DFT results

low-density a-InGaZnO$_4$ model with ρ = 5.53 g·cm⁻³, O atom (bonded to 2 Ga and 1 Zn; 2.84 Å from the defect) at an O vacancy (charge +2; the missing O was bonded to 2 In and 1 Ga; nearest metals In at 2.1 Å, In at 2.5 Å, Ga at 2.6 Å, Ga at 3.2 Å and Zn at 3.6 Å) / r²SCAN (remark: such values missed their lab check; a learned potential made the glass; includes a lasting rearrangement of the glass) / ¹⁷O quadrupolar coupling constant C_Q: 3.86 MHz / quadrupolar asymmetry parameter η$_Q$: 0.44